{"compound": "monoclinic Ge₅O₆", "space_group": "P2₁/c, monoclinic", "method": "rev-vdW-DF2", "average distance from the Ge site to its first coordination shell [angstrom]": 1.936}
{"compound": "CdGeN2", "space_group": "R3m", "method": "DFT (PBEsol)", "remark": "doubtful", "average distance from the Ge site to its first coordination shell [angstrom]": 1.756}
{"compound": "tetragonal Sc₂BGe₂", "space_group": "I4/mmm, tetragonal", "method": "DFT (PBE)", "remark": "doubtful", "average distance from the Ge site to its first coordination shell [angstrom]": 1.966}
{"compound": "monoclinic GePS₃", "space_group": "Pc, monoclinic", "method": "r²SCAN+rVV10", "average distance from the Ge site to its first coordination shell [angstrom]": 2.570}
{"compound": "monoclinic In₂Au₃Pd₂Ge₃", "space_group": "P2/m, monoclinic", "method": "DFT (PBEsol)", "average distance from the Ge site to its first coordination shell [angstrom]": 2.865}